Formula; Space group; Case; Theory; Remark; ΔH_f [eV per atom]
tetragonal SnCdRb2Te4; #121; -; HSE06; -; -0.76
La2NOCl; P3m1; -; HSE06; doubtful: it includes the strain energy of another functional's geometry; -2.65
tetragonal Ni5VAs; #123; -; r2SCAN; -; -0.17
cubic HgBe3S4; #215; -; PBEsol; -; -0.79
triclinic BaSi7P10; #1; -; WC; doubtful: it includes the strain energy of another functional's geometry; -0.31
rhombohedral Na2CsP; #160; -; PET-MAD-S 1.6 (machine-learned potential); -; -0.38
tetragonal Al4Co3Pt; #123; -; MACE-MPA-0 (machine-learned potential); -; -0.68
Pb3HgZnS5; R3m; -; PBEsol; -; -0.33
trigonal PdV2AsS4; #149; -; r2SCAN; -; -0.76
Ag2In2Te3Se; Pc; -; PBEsol; -; -0.25
orthorhombic ZnIn2N; #63; -; BEEF-vdW; doubtful: it includes the strain energy of another functional's geometry; 0.35
rhombohedral ErCsO2; #166; -; PBEsol; -; -2.57
monoclinic Sn7STe6; #12; -; PBEsol; -; -0.30
cubic BiRuCa2O6; #225; -; PBEsol; -; -1.68
trigonal AcLi2NaSb2; #164; -; r2SCAN; -; -1.02
rhombohedral CuLi4Br5; #160; -; HSE06; -; -1.50
AuCu4NiSn2; Amm2; -; PBEsol; -; -0.05
trigonal Al4Ga2As3N3; #156; -; PET-OMat-S (machine-learned potential); -; -0.44
YCu2Al3; P6/mmm; -; HSE06; doubtful: it includes the strain energy of another functional's geometry; -0.48
RbLi2AsCl6; R-3; -; SevenNet-l3i5 (machine-learned potential); -; -1.43
Zr3Pd3Al2Ga; Amm2; Amm2 order with 50% unlike pairs; PBEsol; -; -0.79
Hg2Sn2AsSb3; Cm; -; PBEsol; -; 0.07
hexagonal PtSSe; #186; -; r2SCAN+rVV10; -; -0.47
monoclinic ScSb3S2Se2Te2; #8; -; r2SCAN+D3(BJ); -; -0.67
hexagonal SnAlTi4C2; #187; -; PET-OMat-S (machine-learned potential); -; -0.74
orthorhombic Ag2BaSiS3Se; #36; -; mBEEF; doubtful: it includes the strain energy of another functional's geometry; -1.00
monoclinic Hf2Cu4Se5S; #6; -; r2SCAN; doubtful: it includes the strain energy of another functional's geometry; -0.87
cubic InPd2Zn; #225; -; LDA; -; -0.53
monoclinic GeMoSe3Te; #6; -; r2SCAN+rVV10; -; -0.18
tetragonal Sn4AlAu3La2; #115; -; HSE06; doubtful: it includes the strain energy of another functional's geometry; -0.61
trigonal PtCdF6; #163; -; PBEsol; -; -1.68
tetragonal Pb2Pd2Sr; #129; -; PBEsol; -; -0.48